The N–Sc complex (N$_{O}$–Sc$_{Hf}$) in ordered Hf$_{0.5}$Zr$_{0.5}$O$_{2}$ (space group Pc) (alloy with ordered site occupancies, energetically preferred defect structure taken separately for each charge) was studied in HSE06 hybrid DFT (remark: the supercell may bias an open shell's anisotropy; its two charges lie on unlike sites or axes; not checked against measurements), where its Fermi level above E$_{V}$ at which the stable charge state changes between +2 and +1, for a hydrostatic volume change of -1.5% equals 2.034 eV, its Fermi level above E$_{V}$ at which the stable charge state changes between +2 and +1, for a hydrostatic volume change of +1.5% equals 2.008 eV, its thermodynamic transition level ε(+2/+1) relative to the valence band maximum under -2% biaxial strain in the (001) plane equals 1.930 eV, its ε(+2/+1) − E$_{VBM}$ under [100] uniaxial stress at -1% strain equals 1.989 eV and its ε(+2/+1) − E$_{VBM}$ under [100] uniaxial stress at +1% strain equals 2.046 eV. the formation of [Ce(H$_{2}$PO$_{2}$)(H$_{2}$O)$_{7}$]²⁺ from [Ce(H$_{2}$O)$_{8}$]³⁺ and H$_{2}$PO$_{2}$⁻ in aqueous solution with release of H$_{2}$O (ligand, in any protonation state: hypophosphite) was studied in r2SCAN-D4/SMD//B3LYP-D4 with no outer waters (remark: the same calculation in ωB97M-V/SMD missed its lab check; the method's mean absolute error on like measurements is 10.1 log units; Ce's f orbital was held fixed, which can move it by several kJ/mol), where its log10 of the stability constant at 25 °C equals 7.6. F on O's site next to Zr on Hf's site in HfO2 (space group Pca21) (charge 0, spin 1/2, on the O site with 3 Hf at a mean 2.10 Å, about C1 symmetry, nucleus: Hf with 7 O at 2.06 to 2.25 Å, 3.22 Å from the atom with the most spin) was studied in PBEsol on HSE06 geometries (remark: hardly checked against measurements for such a metal; the electron may be partly the host's own; the isotropic part lacks core polarization), where its isotropic hyperfine coupling constant of ¹⁷⁷Hf equals -5.73 MHz and its axial part (A∥ − A$_{iso}$)/2 of the ¹⁷⁷Hf hyperfine tensor equals 4.36 MHz. The band of the B-O stretch of OH bonded to B (mixed with the B-O stretch of O bonded to B and Si; one mode per cell) at the reacting site after the step B-O-H* + Hf(NMe2)4 → B-O-Hf(NMe2)3* + HNMe2 (earlier: BCl3 binds at O-H and loses Cl as HCl, then H2O replaces the grafted group's Cl with OH, releasing HCl (twice)) on α-cristobalite SiO2(101) with 4.9 single silanols per nm² (1.6 nm² cell) was studied in rev-vdW-DF2 (remark: not checked against measurements; the product may have lower forms), where its IR intensity per cell with the field normal to the surface equals 68 km/mol. Within DFT (PBEsol), Rh randomly substituted for Ni in NiSi (space group Pnma) (concentration 6% on the nickel sublattice, 3.1 per 100 sites overall) is found to have an electronic density of states at the Fermi energy, N(E$_{F}$) of 0.27 states/(eV atom). Within harmonic transition-state theory on r2SCAN+rVV10//rev-vdW-DF2, the reaction SiH4* → SiH3* + H* on Si-terminated TaSi2(10-12) precovered with 6.5 I per nm² (1.53 nm² cell) (remark: the same calculation in rev-vdW-DF2 missed its lab check on clean surfaces' barriers; the barrier may be far too high, as the path may not begin at the reactant's lowest pose; the surface itself rearranges; the layer rearranges into a higher form than its reference, and a lower one may exist; the search may have missed a lower arrangement of the layer; getting through the layer probably has a higher barrier) is found to have a log10 of the reactive sticking probability at 300 °C, assuming no blocking by the layer of -9.7. interstitial O near the interface of amorphous SiO2 on amorphous InGaZnO4 (4.7 Å into the amorphous InGaZnO4 from interface 1, bonded to 1 Ga + 1 In + 1 O at charge +2, bonded to 2 Ga + 2 In at charge -2) was studied in HSE06 hybrid DFT (remark: one site in one model; shallow levels aren't counted; includes a wider rearrangement of the stack; the defect moves or rebonds away from this site; its depth differs with its charge), where its stable charge state at the a-InGaZnO$_{4}$ VBM equals 2 e and its q(E$_{F}$ = E$_{CBM}$), a-InGaZnO$_{4}$ equals -2 e. the reaction Ir(acac)(CO)2(g) + 1/2 CH3OH(g) → Ir(s) + Hacac(g) + 1/2 HCHO(g) + 2 CO(g) (Hacac: acetylacetone (enol), acac: acetylacetonate) was studied in RPBE//rev-vdW-DF2 (remark: this method missed its lab check, putting depositions too far uphill), where its ΔE$_{el}$ for the reaction equals 1.72 eV, its Gibbs free energy change at 200 °C for gaseous reactants and products each at 1 bar equals 0.10 eV, its Gibbs free energy change at 300 °C for gaseous reactants and products each at 1 bar equals -0.19 eV and its Gibbs free energy change at 400 °C for gaseous reactants and products each at 1 bar equals -0.48 eV. Ti on Zr's site next to interstitial O in monoclinic ZrO2 (space group P21/c) (in its lowest form at each charge) was studied in r2SCAN meta-GGA (remark: not checked against measurements), where its charge-state +1 relaxation volume, Fermi level pinned to the valence band edge equals 2.7 Å^3 and its relaxation volume in charge state +1 with the Fermi level at the conduction band minimum equals 2.8 Å^3. Within r2SCAN on HSE06 geometries, the S–Zn complex (S$_{O}$–Zn$_{Ga}$) in β-Ga$_{2}$O$_{3}$ (space group C2/m) (charge 0, spin 1/2, on the Ga site with 4 O at a mean 1.84 Å and the O site with 3 Ga at a mean 1.91 Å, about Cs symmetry, nucleus: S with 1 Zn at 2.31 Å and 2 Ga at 2.31 to 2.32 Å, part of the defect and with the most spin) (remark: this charge is never the stable one; the isotropic part lacks core polarization) is found to have an isotropic ³³S hyperfine constant of 47.6 MHz and a b(³³S) [A∥ = a + 2b] of 67.1 MHz. HfSSe (S/Hf/Se, bottom to top) atop monolayer ZrS$_{2}$, AbC AcB stacking (stacking order: bottom → top, anions: uppercase, in-plane lattices: strained to match) was studied in HSE06 on r2SCAN+rVV10 geometries (remark: not checked against measurements), where its absolute Γ-point VBM position (referenced to the vacuum above) equals -6.363 eV, its layer-resolved VBM weight (layer 1, numbered bottom to top) equals 0.00 %, its layer-resolved VBM weight (layer 2, numbered bottom to top) equals 100 %, its E$_{CBM}$ at M w.r.t. the vacuum above the top surface equals -5.104 eV, its fraction of the CBM state localized on layer 1 from the bottom equals 99 % and its fraction of the CBM state localized on layer 2 from the bottom equals 1 %. Ir on Al's site in Al8SbAs7 (space group F-43m) (an ordered alloy, on the 16e site with 3 As + 1 Sb neighbours at a mean 2.49 Å) was studied in HSE06 hybrid DFT (remark: spin-orbit coupling matters here, and is left out; less sure for a partly filled d or f shell; a charge may not be stable), where its (+2/+1) defect level above the top of the valence band equals 0.13 eV and its (+2/+1) defect level below the bottom of the conduction band equals 1.54 eV. The N–Si complex (N$_{P}$–Si$_{Ga}$) in zinc blende GaP (space group F$\bar{4}$3m) (charge 0, C3v symmetry, local vibrational mode: the 2nd highest of 2, shared by the defect's N and Si, 2-fold degenerate) was studied in PBEsol at r2SCAN's lattice, where its harmonic frequency calculated in the 64-atom host supercell with one k-point equals 418 cm⁻¹. A Ga atom (bonded to 4 O; 3.52 Å from the defect) at an O vacancy holding one H (charge -1; as H on metal; the missing O was bonded to 2 Ga and 1 Zn; nearest metals Ga at 1.8 Å, Ga at 1.8 Å, Zn at 2.4 Å, Zn at 3.0 Å and Zn at 3.3 Å) in a-GaZnO (Ga:Zn = 1:1) was studied in r2SCAN meta-GGA (remark: such values missed their lab check; a learned potential made the glass; metals trap two of the electrons; the sign means little, as η is near 1), where its C_Q(⁷¹Ga) equals 10.1 MHz and its electric-field-gradient (EFG) asymmetry η equals 0.95. wurtzite Al$_{0.75}$Sc$_{0.25}$N carrying Si on the cation sublattice at 8.33% site occupancy and C on the anion sublattice at 8.33% site occupancy (unstressed, one Al$_{32}$Sc$_{12}$Si$_{4}$C$_{4}$N$_{44}$ SQS, uniform polarity inversion across the flat-layer hexagonal state) was studied in DFT (PBEsol) (remark: the same calculation in r2SCAN+rVV10 missed its lab check; real films switch at far lower fields), where its ideal coercive field from the steepest point of the switching energy profile, forward equals 14.6 MV/cm and its backward-switching intrinsic E$_{c}$, from the steepest gradient of the energy–polarization path equals 13.7 MV/cm. Sb_5 cluster supported on a MoTe$_{2}$ monolayer (unreacted with the surface) was studied in r2SCAN+rVV10 (remark: this method missed its lab check), where its energy of the non-flat (heaped or upright) geometry referenced to the flat-lying geometry equals -0.88 eV. interstitial H near the interface of amorphous HfO2 on monolayer WS2 (0.4 Å into the monolayer WS2 from interface 1, bonded to 1 O at charge +1, bonded to 1 Hf at charge -1) was studied in HISS (remark: one site in one model; one charge is only metastable; the same calculation in HSE06 missed its lab check), where its Fermi level at the +1/0 charge-state crossover, relative to the monolayer WS$_{2}$ VBM equals 4.24 eV. Within r2SCAN+rVV10, a surface N atom (bonded to 3 Ga, and to Si of the adsorbate; 0.1 Å above the adsorbate-free surface's top heavy atom) beside reacted SiHMe3 (split into C2H7Si (on N) and CH3 (on Ga)) on clean (10$\bar{1}$0) surface of GaN (adsorbate coverage of 1.01 per nm²) (remark: other products may be lower) is found to have a smallest bond length d(N–Ga) of 1.98 angstrom, a largest bond length d(N–Ga) of 2.04 angstrom and a N–Si(ads) bond length of 1.74 angstrom. Interstitial O at the Si core of the basal 30° Shockley partial in SiC (space group P63mc) (4H polytype, Burgers vector 1/3⟨1-100⟩, line along ⟨11-20⟩, glide plane (0001), core structure: glide set, with its core atoms paired along the line, one defect per 12.3 Å of line) was studied in r2SCAN meta-GGA (remark: this method missed its lab check in Si), where its E$_{b}$ to the dislocation (E$_{b}$ > 0 attractive), E$_{F}$ − E$_{VBM}$ = 0.44 eV equals 2.71 eV and its E$_{b}$ to the dislocation (E$_{b}$ > 0 attractive), E$_{F}$ − E$_{VBM}$ = 2.44 eV equals 1.88 eV. Within a mean-field microkinetic model on r2SCAN+rVV10//rev-vdW-DF2 (worse than guessing on published processes), two-step (AB) thermal ALD of Ni on single-crystal Ni(111), A = NiCl$_{2}$, B = Zn(C$_{2}$H$_{5}$)$_{2}$ (doses: 10 Pa for 2 s then 100 Pa for 10 s, with 5 s purges) (remark: this model missed its lab check; growth may be false or begin too cold, as the functionals may put it too far downhill; the cycles deposit an excess of the co-reactant's metal, off the film's composition, with solid C favoured; the co-reactant alone keeps depositing its own metal; the outcome rests on a by-product's vapour pressure, which is very unsure) is found to have a net Ni loading per cycle at T = 200 °C of 21 atoms/nm². the reactant complex of the gas-phase ligand exchange Ta((CH3)3CN)(N(CH3)2)3 + Al(CH3)3 → Ta((CH3)3CN)(N(CH3)2)2(CH3) + Al(N(CH3)2)(CH3)2 (calculated as a singlet) was studied in ωB97X-D3(BJ), where its Al-N bond distance (bond that forms during the reaction) equals 2.03 angstrom and its bond order (Mayer) of the Al–N bond formed on going from reactants to products equals 0.45. Within HSE06 ΔSCF on r2SCAN geometries, an In atom (neighbours O at 2.12, 2.17, 2.20, 2.21 and 2.27 Å; H at 1.87 Å; nearest metal Zn at 2.92 Å; 1.87 Å from the defect) at interstitial H (charge -1; as H on metal; nearest metals In at 1.9 Å, In at 2.1 Å, Zn at 2.7 Å, Zn at 2.9 Å and In at 3.1 Å) in amorphous oxide with a metal composition of In:Ga:Zn = 5:1:6 (remark: not checked against measurements; a learned potential made the glass; usually not the lowest form at this charge; without the cell's charged background, about 0.2 eV higher per unit of positive charge) is found to have an In 3d chemical shift in binding energy, referenced to the average of all In sites in the defect-free film of -0.19 eV. An O atom (bonded to 2 In and 1 Ga; 2.58 Å from the defect) at interstitial H (charge -1; as H on metal; nearest metals Ga at 1.7 Å, In at 2.3 Å, Ga at 2.9 Å, Ga at 3.2 Å and In at 3.3 Å) in amorphous In-Ga oxide (In:Ga = 3:1) was studied in r2SCAN meta-GGA (remark: such values missed their lab check; a learned potential made the glass; usually not the lowest form at this charge), where its oxygen-17 quadrupolar coupling C_Q equals 6.03 MHz and its electric-field-gradient (EFG) asymmetry η equals 0.09. Within r2SCAN meta-GGA, Sb replacing Si at the bcc Ta(110)/C54 TiSi$_{2}$(001) coincidence interface (one solute atom every 1.18 nm², tantalum strained 1.6% and 0.2% to fit a 6:15 ratio of surface cells at 10.7° rotation, in the setting with a shortest and c longest) (remark: not checked against measurements; an idealized interface, with no sites tried inside the Ta; the conductor would break within itself first) is found to have an energy to move a solute from a substitutional site in bulk TiSi$_{2}$ to the TiSi$_{2}$ fracture surface (negative if bound) of -1.77 eV. Within optB86b-vdW on r2SCAN geometries, Na on Al's site in Ti2AlN (space group P63/mmc) (remark: not checked against measurements) is found to have a dissolution energy of Na with elemental bulk Na and Al as reference states of 3.01 eV. Within LAK on r2SCAN geometries, a Zn atom (bonded to 4 O at 1.93 to 2.02 Å) (the lower in coupling of 2 such) in amorphous oxide with a metal composition of In:Ga:Zn = 3:2:1 (sample 7, generated by quenching, no defect introduced) (remark: such values missed their lab check; a learned potential made the glass) is found to have a C_Q(⁶⁷Zn) of 18.9 MHz. Within rev-vdW-DF2//r2SCAN+rVV10, the reaction N-SiHCl2* + NH2 → N-SiCl2* + NH3 (hydrogen abstraction by a radical; following N-H* + SiHCl3 → N-SiHCl2* + HCl; the grafted Si is bonded to one NH of the surface) on β-Si$_{3}$N$_{4}$(0001) (NH$_{2}$: 6.0/nm², NH: 6.0/nm²) (simulation box cross-sectional area: 1.50 nm2) (remark: not checked against measurements) is found to have a ΔE from infinitely separated reactants to infinitely separated products of -1.01 eV, a reaction energy from isolated reactants to adsorbed products (before desorption) of -1.24 eV and an energy change on desorption of the product molecule (adsorbed → gas) of 0.24 eV. a vacant O site near the interface of orthorhombic-phase Hf$_{0.5}$Zr$_{0.5}$O$_{2}$(100) on amorphous Al$_{2}$O$_{3}$ (2.8 Å into the orthorhombic Hf$_{0.5}$Zr$_{0.5}$O$_{2}$ layer from interface 2, coordinated by 2 Hf plus 2 Zr) was studied in r2SCAN meta-GGA (remark: one site in one model; one charge is only metastable; the same calculation in HSE06 missed its lab check), where its E$_{t}$ − E$_{V}$ (-1/-2, o-Hf$_{0.5}$Zr$_{0.5}$O$_{2}$) equals 4.62 eV. An Ir dopant on a Sr site (Ir$_{Sr}$) in ferroelectric Ta$_{2}$Bi$_{2}$SrO$_{9}$ was studied in HSE06 hybrid DFT, where its zero-phonon energy for electron capture at a centre of charge +2 equals 2.44 eV, its Franck–Condon shift for electron capture at charge +2 equals 1.42 eV, its avg. phonon energy (e⁻ capture at q = +2) equals 58 meV, its classical electron capture barrier ΔE$_{b}$ (initial charge +2) equals 0.18 eV, its emission maximum assuming radiative electron capture by a center of charge +2 equals 1.02 eV and its spectral width of the emission at room temperature (e⁻ capture, initial q = +2) equals 0.75 eV. An O atom (bonded to 1 In, 1 Ga and 2 Zn; to 1 Ga and 2 Zn without the defect; 2.92 Å from the defect) at an O vacancy (charge +2; the missing O was bonded to 1 Ga and 2 Zn; nearest metals Zn at 2.0 Å, Ga at 2.4 Å, Zn at 2.7 Å, Zn at 2.8 Å and Ga at 3.3 Å) in amorphous In-Ga-Zn oxide (In:Ga:Zn = 2:1:3) was studied in LAK on r2SCAN geometries (remark: such values missed their lab check; a learned potential made the glass; includes a lasting rearrangement of the glass), where its oxygen-17 quadrupolar coupling C_Q equals -2.23 MHz. gaseous MgCp(OH2) (name: aqua(cyclopentadienyl)magnesium) was studied in ωB97M-V//ωB97X-D3(BJ) (remark: not checked against measurements), where its adiabatic EA (anion relaxes to weakly associated fragments) equals 1.07 eV. Within r2SCAN ΔSCF, K on Sn's site next to Y on Sn's site in alpha-SnO (space group P4/nmm) (charge 0, atom: Y with 4 O at 2.15 to 2.25 Å, part of the defect) (remark: such values missed their lab check, which had only other elements) is found to have an initial-state term of ΔE$_{B}$(Y 3d) (reference: Y on the Sn site, defect charge +1) of -0.49 eV.